Calculated properties

1. T2-V5B2Si: r2SCAN meta-GGA density of states within about 0.4 eV of the Fermi level 0.399 states/eV per atom
2. InAlPAs (Pmn21): DFT (PBEsol) lattice constant a 4.063 Å, lattice constant b 7.083 Å, lattice constant c 6.648 Å, density 4.300 g/cm³, mean distance to the nearest neighbour 2.452 Å
3. MoSeTe (R3m): B3LYP theoretical band gap 1.5 eV
4. CdZn2O3 (Cm): DFT (PBEsol) energy of formation -1.3 eV per atom